First-principles data

r2SCAN predicts that CaCo₂In₉ in No. 191 has an electrons per atom (filled shells, Co 3d) of 8.0, a band centre from the Fermi level (filled shells, Co 3d) of -1.61 eV, an electrons per atom (filled shells, In 5s) of 1.1, a band centre from the Fermi level (filled shells, In 5s) of -5.70 eV, an electrons per atom (filled shells, In 5p) of 2.1 and a band centre from the Fermi level (filled shells, In 5p) of -3.56 eV.

r²SCAN+rVV10 predicts that Ba₆Sb₂I₃Cl in No. 12 has an electrons per atom (filled shells, I 5p) of 5.7, a band centre from the Fermi level (filled shells, I 5p) of -5.43 eV, an electrons per atom (filled shells, Cl 3p) of 5.8 and a band centre from the Fermi level (filled shells, Cl 3p) of -6.67 eV.

r²SCAN+rVV10 predicts that C₅H₅BBrF₄N in No. 15 has an electrons per atom (filled shells, C 2p) of 2.7, a band centre from the valence band top (filled shells, C 2p) of -4.42 eV, an electrons per atom (filled shells, H 1s) of 0.6, a band centre from the valence band top (filled shells, H 1s) of -5.67 eV, an electrons per atom (filled shells, B 2p) of 0.8 and a band centre from the valence band top (filled shells, B 2p) of -5.44 eV.

r²SCAN+U predicts that K₃MoF₇ in No. 8 has an electrons per atom (filled shells, K 3p) of 6.0, a band centre from the valence band top (filled shells, K 3p) of -11.73 eV, an electrons per atom (filled shells, Mo 4d) of 3.4, a band centre from the valence band top (filled shells, Mo 4d) of -3.55 eV, an electrons per atom (filled shells, F 2p) of 5.7 and a band centre from the valence band top (filled shells, F 2p) of -3.63 eV.

r2SCAN predicts that LaScPt₂Cu in No. 119 has an electrons per atom (filled shells, La 5d) of 2.1, a band centre from the Fermi level (filled shells, La 5d) of -2.88 eV, an electrons per atom (filled shells, La 4f) of 0.2, a band centre from the Fermi level (filled shells, La 4f) of -2.54 eV, an electrons per atom (filled shells, Sc 3d) of 1.7 and a band centre from the Fermi level (filled shells, Sc 3d) of -2.77 eV.

r²SCAN+rVV10 gives Sr3In2O5Br2 in I4/mmm an electrons per atom (filled shells, In 5s) of 0.5, a band centre from the valence band top (filled shells, In 5s) of -5.41 eV, an electrons per atom (filled shells, In 5p) of 0.8, a band centre from the valence band top (filled shells, In 5p) of -3.27 eV, an electrons per atom (filled shells, O 2p) of 5.1 and a band centre from the valence band top (filled shells, O 2p) of -1.93 eV.

r²SCAN+U predicts that Ba₃PuZr₂O₉ in No. 164 has an electrons per atom (filled shells, Zr 4d) of 1.8, a band centre from the valence band top (filled shells, Zr 4d) of -3.75 eV, an electrons per atom (filled shells, O 2p) of 5.0 and a band centre from the valence band top (filled shells, O 2p) of -2.74 eV.

r2SCAN predicts that CaMg2Al2 in I4/mmm has an electrons per atom (filled shells, Al 3p) of 3.3 and a band centre from the Fermi level (filled shells, Al 3p) of -1.80 eV.

r2SCAN predicts that LaCoAl4Si2 in P4/mmm has an electrons per atom (filled shells, Al 3p) of 2.0, a band centre from the Fermi level (filled shells, Al 3p) of -3.94 eV, an electrons per atom (filled shells, Si 3p) of 2.9 and a band centre from the Fermi level (filled shells, Si 3p) of -3.81 eV.

r²SCAN+rVV10 predicts that TlHgSnBr₅ in No. 15 has an electrons per atom (filled shells, Tl 6s) of 2.0, a band centre from the valence band top (filled shells, Tl 6s) of -4.16 eV, an electrons per atom (filled shells, Tl 6p) of 0.8, an electrons per atom (filled shells, Hg 5d) of 10, a band centre from the valence band top (filled shells, Hg 5d) of -6.58 eV and an electrons per atom (filled shells, Sn 5s) of 2.0.

r2SCAN predicts that La₈Ir₄In in No. 12 has an electrons per atom (filled shells, La 5d) of 2.1, a band centre from the Fermi level (filled shells, La 5d) of -2.14 eV, an electrons per atom (filled shells, La 4f) of 0.2, a band centre from the Fermi level (filled shells, La 4f) of -2.10 eV, an electrons per atom (filled shells, Ir 5d) of 8.0 and a band centre from the Fermi level (filled shells, Ir 5d) of -2.77 eV.

r2SCAN gives RuRhCuGe in No. 216 an electrons per atom (filled shells, Ge 4s) of 1.3, a band centre from the Fermi level (filled shells, Ge 4s) of -9.75 eV, an electrons per atom (filled shells, Ge 4p) of 2.8 and a band centre from the Fermi level (filled shells, Ge 4p) of -4.51 eV.

r²SCAN+rVV10 gives C8H7CuO2S in Pc an electrons per atom (filled shells, O 2p) of 4.3, a band centre from the valence band top (filled shells, O 2p) of -5.30 eV, an electrons per atom (filled shells, S 3p) of 4.5 and a band centre from the valence band top (filled shells, S 3p) of -5.03 eV.

r2SCAN gives YMnFeB₂ in No. 119 an electrons per atom (filled shells, B 2p) of 2.6 and a band centre from the Fermi level (filled shells, B 2p) of -2.96 eV.

r2SCAN predicts that La2Rh4ZnSi3 in P-4m2 has an electrons per atom (filled shells, Zn 3d) of 9.9, a band centre from the Fermi level (filled shells, Zn 3d) of -7.45 eV, an electrons per atom (filled shells, Si 3p) of 2.8 and a band centre from the Fermi level (filled shells, Si 3p) of -3.54 eV.

r²SCAN+U gives NaV3F10 in C2/c an electrons per atom (filled shells, V 3d) of 2.9, a band centre from the valence band top (filled shells, V 3d) of -2.54 eV, an electrons per atom (filled shells, F 2p) of 5.6 and a band centre from the valence band top (filled shells, F 2p) of -5.05 eV.

r2SCAN predicts that Y₅Ge₂Bi in No. 140 has an electrons per atom (filled shells, Y 4d) of 2.0, a band centre from the Fermi level (filled shells, Y 4d) of -1.85 eV, an electrons per atom (filled shells, Ge 4s) of 1.4, a band centre from the Fermi level (filled shells, Ge 4s) of -8.49 eV, an electrons per atom (filled shells, Ge 4p) of 3.2 and a band centre from the Fermi level (filled shells, Ge 4p) of -2.26 eV.

r²SCAN+rVV10 predicts that Sc₅SbTe₅ in No. 12 has an electrons per atom (filled shells, Sc 3d) of 1.9, a band centre from the Fermi level (filled shells, Sc 3d) of -3.01 eV, an electrons per atom (filled shells, Sb 5s) of 1.6, a band centre from the Fermi level (filled shells, Sb 5s) of -10.12 eV, an electrons per atom (filled shells, Sb 5p) of 4.1 and a band centre from the Fermi level (filled shells, Sb 5p) of -3.17 eV.

r2SCAN predicts that TaMnB₃ in No. 63 has an electrons per atom (filled shells, Ta 5d) of 4.0, a band centre from the Fermi level (filled shells, Ta 5d) of -5.05 eV, an electrons per atom (filled shells, Mn 3d) of 5.8, a band centre from the Fermi level (filled shells, Mn 3d) of -2.80 eV, an electrons per atom (filled shells, B 2p) of 2.6 and a band centre from the Fermi level (filled shells, B 2p) of -6.11 eV.

r2SCAN gives Sc2Mg3Ag2Au in P-4m2 an electrons per atom (filled shells, Sc 3d) of 2.1, a band centre from the Fermi level (filled shells, Sc 3d) of -1.62 eV, an electrons per atom (filled shells, Ag 4d) of 9.8, a band centre from the Fermi level (filled shells, Ag 4d) of -5.21 eV, an electrons per atom (filled shells, Au 5d) of 9.7 and a band centre from the Fermi level (filled shells, Au 5d) of -5.06 eV.

r2SCAN predicts that Be(OH)2 in P212121 has an electrons per atom (filled shells, O 2p) of 5.0, a band centre from the valence band top (filled shells, O 2p) of -2.60 eV, an electrons per atom (filled shells, H 1s) of 0.4 and a band centre from the valence band top (filled shells, H 1s) of -5.22 eV.

r2SCAN gives Pb(SeO3)2 in P21/c an electrons per atom (filled shells, O 2p) of 4.8 and a band centre from the valence band top (filled shells, O 2p) of -2.43 eV.

r2SCAN gives La₃Ir₂In₃ in No. 12 an electrons per atom (filled shells, La 5d) of 2.1, a band centre from the Fermi level (filled shells, La 5d) of -2.43 eV, an electrons per atom (filled shells, La 4f) of 0.2, a band centre from the Fermi level (filled shells, La 4f) of -1.78 eV, an electrons per atom (filled shells, Ir 5d) of 8.0 and a band centre from the Fermi level (filled shells, Ir 5d) of -2.68 eV.

r2SCAN predicts that LaIrF₇ in No. 14 has an electrons per atom (filled shells, F 2p) of 5.5 and a band centre from the valence band top (filled shells, F 2p) of -4.36 eV.